Computed values

* zinc-blende GaP, Cu dopant on a Ga site, charge 0, spin 1, about C3v symmetry, nucleus: Ga with 4 P at 2.34 to 2.37 Å, 3.9 Å from the atom with the most spin, mean of 3 alike: r2SCAN on HSE06 geometries (remark: sensitive to the k-mesh; rough, as it's sensitive to the k-mesh; the isotropic part lacks core polarization; in a test radical the isotropic part was over 25% off the all-electron value) ⁶⁹Ga isotropic hyperfine coupling -16.8 MHz, dipolar hyperfine coupling T(⁶⁹Ga) (A∥ = A_iso + 2T) -0.59 MHz
* monoclinic HfO2, Nb-Sn pair (Nb(Hf)–Sn(Hf)), charge 0, spin 1/2, about C1 symmetry, nucleus: Nb with 7 O at 1.98 to 2.27 Å, part of the defect and with the most spin: DD-PBE0 on HSE06 geometries (remark: not checked against measurements) ⁹³Nb NQCC 123 MHz
* sapphire (Al2O3), La-vacancy pair (La(Al)–V(O)), charge -1, spin 1/2, about C1 symmetry, nucleus: O with 4 Al at 1.85 to 1.97 Å, 3.62 Å from the atom with the most spin: HSE06 isotropic ¹⁷O HFCC -47.6 MHz, electron–nuclear dipolar coupling constant T for ¹⁷O (A∥ = A_iso + 2T) -3.76 MHz, ¹⁷O quadrupolar coupling constant CQ 1.99 MHz, η 0.66, Voronoi atomic spin population ρ 0.036 electrons, s-projected spin magnetization within the atom's PAW sphere 0.005 electrons
* BH3(ads) → BH2(ads) + H(ads) on acetylacetonate-covered Ru(10-15) (1.8 ligands/nm²), 1.69 nm² cell, acac: acetylacetonate: rev-vdW-DF2 (remark: this method missed its lab check on clean surfaces' barriers; the barrier may be too high, as the path starts above the reactants' lowest state; any barrier to entering the layer is left out) ETS relative to the gas-phase reactant -2.55 eV
* clean Rh(111) surface, band of the N-H stretch of NH bonded to N and two Rh (one mode per cell) at the reacting site after the step N2H4 → NHNH2* + H* (N2H4 dissociates at a bond to H), computational cell 1.0 nm² in area: PBEsol (remark: not checked against measurements; the product may have lower forms) out-of-plane IR intensity per cell 4.9 km/mol
* pre-reactive complex for the protonolysis reaction Ta(NH2)3Br2 + NH3 → Ta(NH2)4Br + HBr in the gas phase, S = 0: ωB97X-D3(BJ) H-Br internuclear distance for the bond formed in going from reactants to products 2.75 Å, MBO(H–Br) for the bond formed during the reaction 0.00
* α-quartz SiO2 (space group P3221), Zr on Si's site next to interstitial O, net spin 0 μB at charge 0 and 1 μB at charge -1: DD-r2SCAN mass-weighted displacement ΔQ between charge states 0 and -1 4.61 amu^½ Å, maximum ionic displacement between the 0 and -1 charge states 0.58 Å
* amorphous-phase GeSe2, reaction Se-Se + HBr → Se-Br + H-Se of one molecule with one Se-Se bond, at one typical 2.35 Å bond, attacked Se bonded to 1 Se and 1 Ge, leaving Se bonded to 1 Se and 1 Ge at 91° to the bond: rev-vdW-DF2 on r2SCAN+rVV10 geometries (remark: barely checked against measurements; a learned potential made the glass; probably about 0.2 eV too low, to judge by coupled cluster on molecules) activation energy Ea from the lowest-energy pre-reaction state at the bond 1.06 eV
* zircon-type HfSiO4, F-Si pair (F(O)–Si(Hf)), charge 0, spin 1/2, about C1 symmetry, nucleus: Si with 3 O at 1.70 to 1.75 Å, part of the defect and with the most spin: r2SCAN on HSE06 geometries (remark: the isotropic part lacks core polarization) ²⁹Si isotropic hf coupling (Axx + Ayy + Azz)/3 -2347 MHz, axial component b of the ²⁹Si hyperfine tensor (A∥ = a + 2b) -54.4 MHz
* N2H4* → 2 NH2* on acac-precovered Mo(110) (2.3 acac/nm²), 1.75 nm² cell, acac: acetylacetonate: rev-vdW-DF2 (remark: not checked against measurements; the layer rearranges into a lower form than its reference; the layer has a lower arrangement that the search missed) reaction energy E_rxn, non-interacting separate adsorbates -2.30 eV
* Al3Ru2 (space group I4/mmm, tetragonal), Ag diffusion by exchange with a vacancy, replacing ruthenium, with a ruthenium-site vacancy as its partner: r2SCAN q_Bader(Ag) at the transition state -1.40 e, magnetic moment of Ag at the transition state 0 μB, relaxation volume at the saddle point 8.3 Å³, shortest Ag-Al interatomic distance at the saddle point 2.60 Å, shortest Ag-Ru interatomic distance at the saddle point 2.93 Å
* S solute diffusion along the fcc-Cu Σ7 (321)/[-111] symmetric tilt GB: r2SCAN (remark: this method missed its lab check; may depend on the cell's width) minimum activation energy over directions, referenced to bulk diffusion -0.24 eV, lowest grain-boundary diffusion activation energy relative to bulk, including the segregation energy -1.33 eV
* Ir atom inserted into amorphous La2Si2O7, charge state +3, EF at midgap, averaged over the lowest-energy site of each cell: DD-PBE0 on r2SCAN geometries (remark: not checked against measurements; a learned potential made the glass) solution energy relative to an isolated Ir atom -2.52 eV
* amorphous As2Se3, reaction As-As + HF → As-F + H-As of one molecule with one As-As bond, at one 2.51 Å bond picked as typical, with the attacked As bonded to 2 Se and 1 As, and the leaving As to 2 Se and 1 As at angles of 94° and 101° to the bond, with the molecule beside it, before it reacts: r2SCAN+rVV10 (remark: a learned potential made the glass) d(As_attacked–As_leaving) 2.52 Å, distance between the attacked As and the F of the molecule 3.78 Å, distance between the attacking molecule's fluorine and the transferring hydrogen 0.97 Å, distance between the leaving-group arsenic and the transferring hydrogen 3.47 Å
* Si (space group Fd-3m, cubic), Si-site S impurity at the 90-degree Shockley partial dislocation, Burgers vector 1/6⟨112⟩, line along ⟨110⟩, glide plane (111), core structure: glide set, with the single-period reconstruction, one defect per 15.4 Å of line: HSE06 on r2SCAN geometries (remark: the same calculation in r2SCAN missed its lab check; the clean core has a lower form, which was corrected for) binding energy to the dislocation (positive = attractive) at a Fermi level 0.1 eV above the VBM 0.85 eV, binding energy to the dislocation (positive = attractive) at a Fermi level 0.98 eV above the VBM 1.81 eV
* In-Ga-Zn oxide (amorphous, 2:1:2 metal atomic ratio), O vacancy holding one H (charge 0; with one electron trapped on metals): LAK on r2SCAN geometries (remark: not checked against measurements; a learned potential made the glass; such forms are almost never the stable ones; some sites may ionize in a larger cell; some sites have a separate and much higher structure than the next lower charge's) square root of the second central moment of the full In, Ga and H EPR hyperfine pattern (mean over 12 sites) 349.8 mT, standard deviation σ of the entire electron paramagnetic resonance spectrum due to indium, gallium and hydrogen hyperfine splittings, smallest of 12 sites 60.5 mT, SD of the complete ESR hyperfine pattern from In, Ga and H (maximum of 12 sites) 713.5 mT, 1σ variation in the total rms hyperfine broadening of the ESR spectrum by In, Ga and H nuclei over 12 sites 236.5 mT
* AlAs (space group F-43m), Si on Al's site at the Al core of the 90° Shockley partial, Burgers vector 1/6⟨112⟩, line along ⟨110⟩, glide plane (111), core structure: glide set, with the double-period reconstruction, one defect per 16.1 Å of line: r2SCAN (remark: this method missed its lab check in Si; includes the potential of a charged line, which depends on the cell) binding energy to the dislocation (positive = attractive) at a Fermi level 0.78 eV above the VBM 1.20 eV, binding energy to the dislocation (positive = attractive) at a Fermi level 1.29 eV above the VBM 1.20 eV
* 4H-SiC (space group P63mc), interstitial Cl, 4H polytype, charge +1, no free-carrier scattering, 1e20 defects/cm³, averaged over directions: PBEsol (partly with r2SCAN force constants) + T-matrix and Boltzmann transport (remark: the same calculation in r2SCAN missed its lab check on dopants that give free carriers; the defect's scattering is probably a little low) κL (300 K, boundary MFP 20 nm) 24.5 W/(m·K), κL (300 K, boundary MFP 100 nm) 52.1 W/(m·K), κL (300 K, boundary MFP 1000 nm) 95.0 W/(m·K)
* the aqueous cleavage of the Ge-O bond of Ge(GeH3)3-OH (a cluster model of germanium) by acid hydrolysis with H3O⁺, 3 further explicit waters, etchant at 1 mol/L, associative path: B3LYP-D4/C-PCM (remark: this method missed its lab check; the vibrations don't confirm a saddle) ΔG(lower → upper point) at T = 25 °C using the barrier-determining pair from ωB97M-V 30.2 kJ/mol
* monoclinic ZrO2 (space group P21/c, monoclinic), F-Nb pair (F(O)–Nb(Zr)), charge +1, spin 1/2, on the O site with 3 Zr at a mean 2.09 Å, about C1 symmetry, nucleus: Zr with 7 O at 2.05 to 2.31 Å, 3.5 Å from the atom with the most spin: r2SCAN on HSE06 geometries (remark: not checked against measurements) quadrupole interaction constant eQV_zz/h for zirconium-91 -27.4 MHz
* reaction AlH(Me-amd)* → AlH* + Me-amd* on Al-terminated NiAl(100), Me-amd: N,N'-dimethylacetamidinate: r2SCAN+rVV10//rev-vdW-DF2 (remark: this method puts whole depositions too far uphill) reaction energy E_rxn, non-interacting separate adsorbates -0.18 eV
* amorphous In-Ga-Zn oxide (In:Ga:Zn = 3:1:1), metal atom (of those within 4 Å) whose 1s level changes most at interstitial H (charge +1): LAK on r2SCAN geometries (remark: such values missed their lab check; a learned potential made the glass; some sites include a lasting rearrangement of the glass) ⁶⁷Zn QCC magnitude (C_Q), avg. of 6 sites where the metal is Zn 34.5 MHz, ⁶⁷Zn C_Q magnitude (min of 6 Zn sites) 16.8 MHz, maximum magnitude of the ⁶⁷Zn quadrupolar coupling constant C_Q over 6 sites where that atom is Zn 49.1 MHz, ⁶⁷Zn C_Q magnitude std. dev. (1σ, 6 Zn sites) 11.0 MHz
* OH- and H-covered (10-10) face of AlN (one OH on each topmost aluminum, one H on each topmost nitrogen), etch step *Al + *NH + HF(g) + HF(g) → *Al-F + *NH-H + HF(g) (HF splitting its H-F bond over Al and NH, with a second HF as the proton's relay), simulation box with 0.93 nm² in-plane area: HSE06-D3(BJ)//r2SCAN+rVV10 (remark: other bonds change too; the saddle covers only a later part of the step; the surface is metastable, as it has a lower form) calculated E_gap (thin slab, incl. surface states, TS) 5.83 eV
* zero-bias junction of FE Hf0.5Zr0.5O2(001) (Pca2_1) with Ta-terminated TaN(111) on both sides, 8 cation planes thick, ordered alloy, rock-salt TaN strained to fit the film, abrupt single-domain model, polarization counted from cubic fluorite, with 1 O removed for each outermost cation at its top interface, polarized toward the top interface: LDA on r2SCAN+rVV10 geometries (remark: the same calculation in HSE06 missed its lab check; an electrode reconstructed) φBn at the interface where P points from the electrode into the film 0.72 eV, φBn at the interface where P points from the film into the electrode 0.40 eV, Schottky barrier for holes ΦBp (P away from the contact) 3.25 eV, EF − EV at the interface that the polarisation points towards 3.57 eV